Simulation summary

## a-SiO$_2$ with a surface OH coverage of 4.1 per nm², reaction O-H* + Hf(MeCp)2Me(OMe) → O-Hf(MeCp)2Me* + MeOH (Hf(MeCp)2Me(OMe) = methoxo(methyl)bis(methylcyclopentadienyl)hafnium) at a full inhibitor layer of (dimethylamino)trimethylsilane (bound by SiMe3(NMe2) + H* → SiC3H9* + C2H7N; 2.8 per nm²), less one molecule per cell,, 1.45 nm² cell
HSE06-D3(BJ)//r2SCAN+rVV10 results
remark: not checked against measurements; an unconfirmed saddle; one patch of a glass that a learned potential made; the slab has a lower form
transition-state energy referenced to the reactants at infinite separation: -0.25 eV
ΔE‡ (from the adsorbed state): 0.79 eV
increase in TS energy caused by the inhibitor, relative to the uninhibited surface, each at its best site: 0.69 eV